isolated Cu⁰–Ag⁰ atom pair, putative electronic ground state by scalar-relativistic r2SCAN -> highest occupied orbital energy (1.3 Å apart) -4.00 eV, highest occupied orbital energy (1.4 Å apart) -4.02 eV, highest occupied orbital energy (1.5 Å apart) -4.15 eV, highest occupied orbital energy (1.6 Å apart) -4.33 eV, highest occupied orbital energy (1.8 Å apart) -4.68 eV, highest occupied orbital energy (2 Å apart) -4.89 eV
isolated Kr⁰–Sb⁰ atom pair, putative electronic ground state by scalar-relativistic r2SCAN -> highest occupied orbital energy (0.7 Å apart) -2.91 eV, highest occupied orbital energy (0.8 Å apart) -2.94 eV, highest occupied orbital energy (0.9 Å apart) -3.00 eV, highest occupied orbital energy (1 Å apart) -3.10 eV, highest occupied orbital energy (1.1 Å apart) -3.18 eV, highest occupied orbital energy (1.2 Å apart) -3.23 eV
isolated Mg⁰–Nb⁰ atom pair, putative electronic ground state by scalar-relativistic r2SCAN -> highest occupied orbital energy (1.1 Å apart) -2.97 eV, highest occupied orbital energy (1.2 Å apart) -2.88 eV, highest occupied orbital energy (1.3 Å apart) -3.14 eV, highest occupied orbital energy (1.4 Å apart) -3.34 eV, highest occupied orbital energy (1.5 Å apart) -3.89 eV, highest occupied orbital energy (1.6 Å apart) -3.69 eV
isolated Al⁰–Au⁰ atom pair, putative electronic ground state by scalar-relativistic r2SCAN -> highest occupied orbital energy (2 Å apart) -5.10 eV
isolated He⁰–Sn⁰ atom pair, putative electronic ground state by scalar-relativistic r2SCAN -> highest occupied orbital energy (1.4 Å apart) -4.59 eV, highest occupied orbital energy (1.5 Å apart) -4.52 eV, highest occupied orbital energy (1.6 Å apart) -4.46 eV, highest occupied orbital energy (1.8 Å apart) -4.40 eV, highest occupied orbital energy (2 Å apart) -4.37 eV, highest occupied orbital energy (2.2 Å apart) -4.36 eV
isolated He⁰–Co⁰ atom pair, putative electronic ground state by scalar-relativistic r2SCAN -> highest occupied orbital energy (2 Å apart) -4.08 eV, highest occupied orbital energy (2.2 Å apart) -4.06 eV, highest occupied orbital energy (2.4 Å apart) -4.09 eV, highest occupied orbital energy (2.6 Å apart) -4.11 eV, highest occupied orbital energy (2.8 Å apart) -4.14 eV
isolated B⁰–Te⁰ atom pair, putative electronic ground state by scalar-relativistic r2SCAN -> highest occupied orbital energy (1 Å apart) -3.00 eV, highest occupied orbital energy (1.1 Å apart) -3.88 eV, highest occupied orbital energy (1.2 Å apart) -4.71 eV, highest occupied orbital energy (1.3 Å apart) -5.36 eV, highest occupied orbital energy (1.4 Å apart) -5.83 eV, highest occupied orbital energy (1.5 Å apart) -6.19 eV
isolated Ga⁰–Kr⁰ atom pair, putative electronic ground state by scalar-relativistic r2SCAN -> highest occupied orbital energy (3.25 Å apart) -3.09 eV
isolated Ni⁰–Ba⁰ atom pair, putative electronic ground state by scalar-relativistic r2SCAN -> highest occupied orbital energy (0.7 Å apart) -2.22 eV, highest occupied orbital energy (0.8 Å apart) -2.62 eV, highest occupied orbital energy (0.9 Å apart) -2.99 eV, highest occupied orbital energy (1 Å apart) -3.22 eV, highest occupied orbital energy (1.1 Å apart) -3.23 eV, highest occupied orbital energy (1.2 Å apart) -3.19 eV
isolated Zn⁰–Cd⁰ atom pair, putative electronic ground state by scalar-relativistic r2SCAN -> highest occupied orbital energy (0.8 Å apart) -5.82 eV, highest occupied orbital energy (0.9 Å apart) -5.79 eV, highest occupied orbital energy (1 Å apart) -5.49 eV, highest occupied orbital energy (1.1 Å apart) -4.66 eV, highest occupied orbital energy (1.2 Å apart) -4.41 eV, highest occupied orbital energy (1.3 Å apart) -4.16 eV
isolated Al⁰–Si⁰ atom pair, putative electronic ground state by scalar-relativistic r2SCAN -> highest occupied orbital energy (1.5 Å apart) -5.55 eV, highest occupied orbital energy (1.6 Å apart) -5.29 eV, highest occupied orbital energy (1.8 Å apart) -4.88 eV, highest occupied orbital energy (2 Å apart) -4.83 eV, highest occupied orbital energy (2.2 Å apart) -4.98 eV
isolated N⁰–V⁰ atom pair, putative electronic ground state by scalar-relativistic r2SCAN -> highest occupied orbital energy (0.1 Å apart) -4.64 eV, highest occupied orbital energy (0.125 Å apart) -4.79 eV, highest occupied orbital energy (0.15 Å apart) -4.93 eV, highest occupied orbital energy (0.2 Å apart) -5.10 eV, highest occupied orbital energy (0.25 Å apart) -5.20 eV, highest occupied orbital energy (0.3 Å apart) -3.99 eV
isolated Ru⁰–Cd⁰ atom pair, putative electronic ground state by scalar-relativistic r2SCAN -> highest occupied orbital energy (0.8 Å apart) -5.04 eV, highest occupied orbital energy (0.9 Å apart) -5.05 eV, highest occupied orbital energy (1 Å apart) -4.91 eV, highest occupied orbital energy (1.1 Å apart) -4.80 eV, highest occupied orbital energy (1.2 Å apart) -4.21 eV, highest occupied orbital energy (1.3 Å apart) -4.06 eV
isolated Te⁰–Pb⁰ atom pair, putative electronic ground state by scalar-relativistic r2SCAN -> highest occupied orbital energy (0.4 Å apart) -4.94 eV, highest occupied orbital energy (0.45 Å apart) -4.18 eV, highest occupied orbital energy (0.5 Å apart) -3.86 eV, highest occupied orbital energy (0.6 Å apart) -3.84 eV, highest occupied orbital energy (0.7 Å apart) -1.79 eV, highest occupied orbital energy (0.8 Å apart) -2.48 eV
isolated H⁰–Ar⁰ atom pair, putative electronic ground state by scalar-relativistic r2SCAN -> highest occupied orbital energy (0.25 Å apart) -2.53 eV, highest occupied orbital energy (0.3 Å apart) -2.48 eV, highest occupied orbital energy (0.35 Å apart) -2.45 eV, highest occupied orbital energy (0.4 Å apart) -2.45 eV, highest occupied orbital energy (0.45 Å apart) -2.46 eV, highest occupied orbital energy (0.5 Å apart) -2.46 eV
an isolated pair of neutral P and Ir atoms, lowest electronic state found by scalar-relativistic r2SCAN -> highest occupied orbital energy (2 Å apart) -5.11 eV